{"compound": "zinc-blende CdTe", "space_group": "F-43m", "method": "r²SCAN+rVV10", "E_f [eV/atom]": -0.52, "experiment": "formation enthalpy = -24.33 kcal/mol, or -0.5275 eV/atom (ZnS type, 298 K)"}
{"compound": "RhTeCl", "space_group": "C2/m", "method": "vdW-DF3-opt2", "E_f [eV/atom]": -0.60}
{"compound": "CsTa(BO3)2", "space_group": "R3m", "method": "r²SCAN", "E_f [eV/atom]": -2.74}
{"compound": "Cs3AgO", "space_group": "R-3", "method": "r²SCAN", "static dielectric constant ε0": 9.1}